compound & symmetry & system & theory & remark & result \\
\hline
tetragonal Cu9K2S6 & P422 & - & r2SCAN & - & ΔE_f -0.5 eV per atom \\
tetragonal IrOsThSi2 (001) surface & P4/nmm & - & RPBE & - & RPBE-calculated nitrogen adsorption energy ΔE_N* -0.49 eV; RPBE-calculated oxygen adsorption energy ΔE_O* -1.65 eV; RPBE adsorption energy difference E_ads(N) − E_ads(O) 1.16 eV \\
cubic Cd2Sb2O7 (cadmium pyroantimonate) & Fd-3m & ion: Cu, by: interstitial & the learned potential PET-MAD (on structures that it relaxed and DFT didn't) & - & Cu interstitial migration barrier (MLIP) 2.29 eV; 3D migration barrier of interstitial Cu (machine-learning potential) 2.29 eV \\
Li4NCl & R-3m & C on N's site & r²SCAN, against HSE06's band edges & - & ionisation energy of the defect's deepest level with respect to the closer band edge 1.12 eV; defect donor level below the conduction band edge 2.12 eV; dopant acceptor ionisation energy (E_a − E_v) 1.72 eV \\
Ba2AlNbO6 & Fm-3m & - & r2SCAN & - & ΔE_f -3.2 eV per atom \\
hexagonal Ag6Ba2Cs & P6/mmm & - & r2SCAN & - & ΔE_f -0.2 eV per atom \\
Ba4BiAs & P4/nmm & (110) surface, another cut & PBE & - & E_surf 0.4 J/m^2 \\
LiMgAs & F-43m & (110) surface & r²SCAN+rVV10 & - & E_surf 0.8 J/m^2 \\
monoclinic BaCa2O6 & C2/c & - & r²SCAN+rVV10 & - & net magnetic moment μ 0.0 μ_B/atom \\
hexagonal LiNbO2 (lithium niobite) & P63/mmc & (0001)-oriented surface, another termination & r2SCAN & may be polar & E_surf 2.3 J/m^2 \\
WS2: monolayer WS2 with 1 O and 2 H added, and 2 W removed, structure 01cf6c & - & - & PBEsol & - & energy change from the start -1.30 eV \\
AcGaSi & P213 & (100) surface & r2SCAN & - & E_surf 0.9 J/m^2 \\